DFT results

Q: What does ωB97M-V//ωB97X-D3(BJ) give for the capture of a free electron by vapor-phase CF3SO3H with dissociation to CF3SO2⁻ + OH (parent molecule: trifluoromethanesulfonic acid) (remark: not checked against measurements)?
A: The thermochemical threshold energy at 0 K is 0.26 eV.

Q: What does r2SCAN meta-GGA give for Tc on Si's site in 4H-SiC (space group P63mc) (in its lowest form at each charge) (remark: its two charges lie on unlike sites or axes; not checked against measurements)?
A: The transition level above valence band (0/-1) is 1.95 eV, the pressure coefficient of the transition level's height above the valence band (0/-1) is 3 meV/GPa and the pressure coefficient of the transition level's depth below the conduction band (0/-1) is -1 meV/GPa.

Task: estimate the HSE06 on r2SCAN geometries result for an O atom (bonded to 2 In, 1 Ga and 1 Zn; 3.34 Å from the defect) at an O vacancy (charge +2; the missing O was bonded to 3 In and 1 Ga; nearest metals In at 2.2 Å, Ga at 2.2 Å, In at 2.4 Å, In at 2.9 Å and Zn at 3.5 Å) in amorphous InGaZnO4 (remark: such values missed their lab check; a learned potential made the glass).
Answer: quadrupole coupling C_Q of ¹⁷O -2.25 MHz

Q: What does r2SCAN+rVV10//rev-vdW-DF2 give for the reaction AlH(Cp)* → Al(Cp)* + H* on Al/Co-terminated CoAl(110) (remark: this method puts whole depositions too far uphill; the slab's lower magnetic state isn't used)?
A: The reaction energy (each species adsorbed separately) is -0.24 eV.

Q: What does r2SCAN+rVV10 give for a bilayer of α-In2Se3-type In2S3 (fourfold side down) sliding from AbBcA BaAcB to AbBcA CbBaC stacking (sites lettered from the bottom, anions in capitals) (remark: not checked against measurements; rough, as the gap is nearly or fully closed; a layer's own planes slip at some shifts, so it may keep its form only by symmetry)?
A: The change in the electrostatic potential step (vacuum above minus below) is 7.7 mV, the switchable 2D polarization (half the magnitude of the change in the vertical dipole per area) is 0.034 pC/m, the interlayer binding energy (in AbBcA BaAcB stacking) is 15.88 meV/Å² and the peak interlayer shear stress (out of AbBcA BaAcB stacking) is 351 MPa.

Q: What does PBE0-D3(BJ)//ωB97X-D3(BJ) give for electron-impact cracking of MgCl(SH) gas to Mg(SH)⁺ + Cl + 2e⁻ (remark: not checked against measurements)?
A: The thermochemical threshold energy at 0 K is 12.00 eV.

Q: What does r2SCAN on HSE06 geometries give for the point defect V_{Si} in zircon-type ZrSiO4 (charge -3, spin 1/2, about Cs symmetry, nucleus: Zr with 8 O at 2.06 to 2.27 Å, 2.06 Å from the atom with the most spin) (remark: this charge is never the stable one)?
A: The net spin on the atom (in its Voronoi cell) is -0.007 electrons.

Q: What does HSE06 hybrid DFT give for wurtzite Al0.75Sc0.25N with La on 8.33% of the cation sites (stress-free, one quasi-random Al32Sc12La4N48 cell) (remark: the same calculation in r2SCAN+rVV10 missed its lab check)?
A: The optical permittivity perpendicular to c is 4.99 and the optical permittivity along c is 5.12.

Task: estimate the r2SCAN+rVV10 with HSE06 band edges result for interstitial Cu in 2H-MoS2 (space group P63/mmc) (with the pure elements as reservoirs) (remark: a lower state may be missing; not checked against measurements).
Answer: formation energy with Fermi level in mid gap 0.87 eV and most stable charge with Fermi level in mid gap 1 e

Q: What does HISS give for O-vacancy defect near the interface of an amorphous HfO2 film on amorphous SiO2 (2.7 Å into the amorphous HfO2 from interface 1, at a site bonded to 3 Hf, Fermi level at the VBM of amorphous HfO2, against O2 molecules) (remark: one site in one model; includes a wider rearrangement of the stack; not converged with the cell's size; a lower structure may be missing; not checked against measurements)?
A: The formation energy (charge +2) is -2.71 eV.

Q: What does r2SCAN meta-GGA give for S substitution for Al at the (112)[1-10] symmetric tilt GB in CuAl2 (θ phase) (substituting for Al 0.5 Å from the boundary plane, one solute atom per 0.83 nm²) (remark: not checked against measurements; the solute relaxes over 1 Å off that site)?
A: The segregation energy from a substitutional site in bulk CuAl2 (negative if bound) is -0.07 eV.

Q: What does HSE06 + Boltzmann transport with a constant mean free path give for the lanthanum hydride La2H5 (space group I4_1/amd, no. 141) (r2SCAN structure) (remark: the same calculation in r2SCAN missed its lab check; the mean Hall coefficient's sign depends on the scattering that is assumed)?
A: The ordinary weak-field Hall coefficient at 295 K (negative if electron-like) (field along a) is -8.48 ×10⁻¹⁰ m³/C, the ordinary weak-field Hall coefficient at 295 K (negative if electron-like) (field along c) is 26.1 ×10⁻¹⁰ m³/C and the ordinary weak-field Hall coefficient at 295 K (negative if electron-like) (averaged over directions) is 3.06 ×10⁻¹⁰ m³/C.

Q: What does HSE06 on r2SCAN geometries give for an O atom (bonded to 2 Ga and 1 Zn at 1.87 to 1.91 Å) in amorphous In-Ga-Zn-O (In:Ga:Zn = 1:1:2) (defect-free, quenched sample 6) (remark: such values missed their lab check; a learned potential made the glass)?
A: The quadrupole coupling C_Q of ¹⁷O is 6.96 MHz.

Q: What does r2SCAN-D4//ωB97X-D3(BJ) give for gaseous Ir(NO) (name: nitrosyliridium) (remark: not checked against measurements)?
A: The vertical electron affinity is 1.44 eV, the adiabatic electron affinity is 1.61 eV and the anion vertical detachment energy is 1.87 eV.

Task: estimate the optB88-vdW//rev-vdW-DF2 result for Si-terminated TiSi(210) (lattice constants b < c < a) with adsorbed HCl (remark: the same calculation in rev-vdW-DF2 missed its lab check on binding energies).
Answer: harmonic free energy of adsorption at 10 Pa (200 °C) 0.53 eV, harmonic free energy of adsorption at 10 Pa (300 °C) 0.73 eV and harmonic free energy of adsorption at 10 Pa (400 °C) 0.93 eV

Task: estimate the rev-vdW-DF2 result for W in place of one Si atom in the top plane of the Si-terminated NiSi2(111) surface (W relaxes off the site).
Answer: height of W above the clean surface's top atoms -2.23 Å, displacement of W from the lattice site 2.23 Å, distance from W to the nearest Si 2.48 Å, distance from W to the nearest Ni 2.76 Å, Bader charge of W 0.19 e and largest displacement of a host atom 0.29 Å

Q: What does ωB97M-V//ωB97X-D3(BJ) give for the gas-phase dissociative electron attachment e⁻ + InCl2(OMe) → InCl2 + OCH3⁻ (remark: not checked against measurements)?
A: The thermochemical threshold energy at 0 K is 1.38 eV.

Task: estimate the r2SCAN+rVV10 result for Zr(NMe2)4 adsorbed on bare Ge(100), with buckled dimers (p(2×2)) (coverage 0.78 per nm², intact).
Answer: deformation energy of the surface 0.56 eV, deformation energy of the adsorbate 2.36 eV, interaction energy of the deformed adsorbate and surface -5.98 eV and nonlocal dispersion term of the adsorption energy -0.89 eV

Task: estimate the r2SCAN+rVV10 result for a Wulff-shaped particle of tetragonal (P42/nmc) Hf0.5Zr0.5O2 (with water at a chemical potential of -1.5 eV from a free molecule's energy at 0 K, from bulk and surface energies alone) (remark: this method missed its lab check; rough under about 2 nm).
Answer: equivalent sphere diameter below which it is more stable than the monoclinic (P21/c) phase (at that phase's density) 0.67 nm

Task: estimate the LAK ΔSCF on r2SCAN geometries result for an O atom (of a hydroxyl; neighbours In at 2.18 Å (which has 5 O), In at 2.19 Å (5 O); H at 0.982 Å; 0.98 Å from the defect) at interstitial H (charge +1; as a hydroxyl; nearest metals In at 2.6 Å, In at 2.6 Å, In at 3.0 Å, In at 3.1 Å and In at 3.2 Å) in amorphous In-Ga-Zn-O (In:Ga:Zn = 10:1:1) (remark: a learned potential made the glass; includes a lasting rearrangement of the glass; without the cell's charged background, about 0.2 eV higher per unit of positive charge).
Answer: core-level O 1s binding-energy shift (relative to its element's mean in the defect-free film) 1.26 eV

Q: What does r2SCAN on r2SCAN+rVV10 geometries give for a C atom (bonded to 2 H and 2 C; one of 2 alike) of intact adsorbed Mg(EtCp)2 on α-cristobalite SiO2(101) surface with 4.9 single silanol groups per nm² (coverage 0.61 per nm²)?
A: The Bader charge of C (ground state) is 0.06 e, the Bader charge of C (with the core hole, counting its charge) is -1.09 e, the adsorbate's gain of Bader electrons with the core hole (which overstates the charge transfer) is 0.05 and the range of the initial-state C 1s shifts over the like atoms (highest less lowest) is 0.06 eV.

Q: What does PBEsol (partly with r2SCAN force constants) + T-matrix and Boltzmann transport give for Cr on Be's site in wurtzite BeO (space group P63mc) (charge -1, 5 unpaired electrons, no free-carrier scattering, averaged over directions) (remark: the same calculation in r2SCAN missed its lab check on dopants that give free carriers; the defect's scattering is probably a little low; leaves out scattering by the defect's spin or reorientation)?
A: The threshold defect concentration (lowering the lattice thermal conductivity at 300 K by 10%) is 5.3e+18 cm⁻³ and the threshold defect concentration (lowering the lattice thermal conductivity at 300 K by 50%) is 6.7e+19 cm⁻³.

Q: What does HISS give for an interstitial O2 molecule in amorphous In-Zn oxide (In:Zn = 1:1) (at a site beside a void where it rests at charge 0 as a triplet O2 molecule, with O bonded to no metal, and O bonded to no metal) (remark: a learned potential made the glass; not checked against measurements, and a related check on crystals missed; one site in one model)?
A: The effective correlation energy U is 0.58 eV.

Q: What does RPBE//r2SCAN+rVV10 give for the etch reaction ZnF2(s) + pyridine(g) → ZnF2(py)(g) (py = pyridine) of bulk solid ZnF2 (space group P42/mnm) (remark: only r2SCAN+rVV10 has a lab check's verdict)?
A: The overall reaction energy per atom removed is 0.51 eV.